* Li6Zn3Ga2WS12 [P222, orthorhombic]: r²SCAN enthalpy of formation -1.1 eV/atom
* U2Ni9Al [Immm, orthorhombic]: GGA-PBEsol enthalpy of formation -0.3 eV/atom
* Li2Sc3Zr5N9 [P2/m, monoclinic]: r²SCAN enthalpy of formation -1.8 eV/atom
* Ir3Pd13Sb16 [P-3m1, trigonal]: r²SCAN enthalpy of formation -0.4 eV/atom
* TiV2MoO10 [P21, monoclinic]: r2SCANh enthalpy of formation -2.5 eV/atom
* LaPdGe [P4/nmm]: r²SCAN enthalpy of formation -0.9 eV/atom
* FeIrGaGe [F-43m]: r²SCAN enthalpy of formation -0.1 eV/atom
* MnOs [Pm-3m, cubic]: r²SCAN enthalpy of formation -0.1 eV/atom